formula & symmetry & case & theory & average outward displacement of the defect's nearest neighbors [Å] & max. displacement of host atoms [Å] \\
\hline
HfTiIr2Si4 & Pm & neutral Si vacancy (site 3 of 4), 32-atom cell & r2SCAN meta-GGA & -0.111 & 0.672 \\
trigonal HfZrTiN3 & #156 & neutral Zr vacancy defect, 24-atom supercell & GGA-PBEsol & 0.053 & 0.111 \\
trigonal W2S3Se & #156 & neutral W vacancy defect (next to 3 S and 3 Se), 24-atom supercell & PBE+D3(BJ) & -0.041 & 0.119 \\
rhombohedral MgZn3S3Se & #160 & neutral Zn vacancy defect (next to 4 S), 32-atom supercell & GGA-PBEsol & -0.009 & 0.134 \\
orthorhombic SrI2 & #62 & neutral Sr vacancy defect, 24-atom supercell & GGA-PBE & 0.039 & 0.185 \\
Th2N2Se & I4/mmm & neutral Th vacancy, 25-atom cell & r2SCAN meta-GGA & 0.097 & 0.182 \\
trigonal Ga3PAsSb & #156 & neutral As vacancy defect, 24-atom supercell & GGA-PBEsol & -0.498 & 1.698 \\
rock-salt HfN & - & neutral N vacancy defect, 32-atom supercell & GGA-PBE & -0.013 & 0.028 \\
trigonal InGa3Al2N6 & #156 & neutral Al-on-Ga antisite (site 1 of 3), 36-atom supercell & GGA-PBE & -0.056 & 0.058 \\
hexagonal MoSeTe & #187 & neutral Se-on-Te antisite, -0.75% biaxial strain in the (0001) plane, 24-atom supercell & rev-vdW-DF2 & -0.033 & 0.033 \\
Sc2InAlO6 & R3 & neutral O vacancy (site 1 of 2), 40-atom cell & r2SCAN meta-GGA & 0.031 & 0.302 \\
cubic InBTeF4 & #216 & neutral Te-on-In antisite, 28-atom supercell & GGA-PBE & -0.015 & 0.076 \\
orthorhombic BaSrF4 & #31 & neutral F vacancy defect (next to 1 Ba and 2 Sr), 24-atom supercell & GGA-PBE & 0.051 & 0.077 \\
cubic Ta6SnPb & #200 & neutral Ta-on-Sn antisite, 32-atom supercell & GGA-PBEsol & -0.033 & 0.033 \\
α-MoB2 & P6/mmm & neutral Mo vacancy, 24-atom cell & r2SCAN meta-GGA & -0.044 & 0.047 \\
monoclinic Na3BN2 & #14 & neutral Na vacancy defect (4-fold site), 24-atom supercell & GGA-PBE & 0.151 & 0.408 \\
trigonal Ge2Si & #156 & neutral Si vacancy defect (site 2 of 4), 36-atom supercell & GGA-PBE & -0.273 & 0.450 \\
hexagonal WN & #194 & neutral W vacancy defect (site 2 of 2), 32-atom supercell & GGA-PBEsol & -0.004 & 0.102 \\
TaMo2CrN4 & P-6m2 & neutral Ta vacancy, 32-atom cell & GGA-PBEsol & 0.042 & 0.111 \\
orthorhombic Zr3NbO8 & #25 & neutral Zr vacancy defect (site 2 of 2), 24-atom supercell & DFT-LDA & 0.218 & 1.121 \\
In3Al3As2Sb4 & P3m1 & neutral As-on-Sb antisite (site 2 of 4), 48-atom cell & r2SCAN meta-GGA & -0.124 & 0.144 \\
InAs & - & neutral As-on-In antisite, 32-atom supercell & GGA-PBEsol & -0.021 & 0.021 \\
rhombohedral HgCdSeTe & #160 & neutral Hg-on-Se antisite, 28-atom supercell & GGA-PBE & 0.297 & 0.643 \\
tetragonal Zr3GeO8 & #121 & neutral Zr vacancy defect (4-fold site), 24-atom supercell & GGA-PBE & 0.063 & 0.282 \\